Calculated properties

Within r²SCAN, an O atom (bonded to 1 In, 1 Ga and 1 Zn; 3.70 Å from the defect) at an O vacancy holding two H (charge +2; as one H on metal and a hydroxyl; the missing O was bonded to 3 Zn; nearest metals Zn at 1.8 Å, Zn at 2.2 Å, Zn at 2.5 Å, Zn at 3.2 Å and In at 3.7 Å) in amorphous InGaZnO4 (cooled at 270 K/ps) (remark: not checked against measurements; a learned potential made the glass; without the cell's charged background, about 0.2 eV higher per unit of positive charge; with the core hole its sign may differ) is found to have an initial-state O 1s binding-energy shift (relative to its element's mean in the defect-free film) of 0.13 eV and an initial-state O 1s binding-energy shift (relative to the same atom without the defect) of -0.13 eV.